First-principles data

compound	space group	system	method	result
PdMoTiHf	F-43m	with the lattice vectors of HfTiMoCu	AM05	DOS near EF (about ±0.2 eV) 0.437 states/eV per atom; ⟨vF⟩ 3.977 10⁵ m/s
ZnPdRhMg	F-43m	-	HSE06 hybrid DFT	theoretical E_gap 0.00 eV